Calculated properties

* Mg2LuAg intermetallic in F-43m: DFT (PBEsol) (remark: without LO-TO splitting) maximum zone-center phonon frequency (no LO-TO splitting) 255 1/cm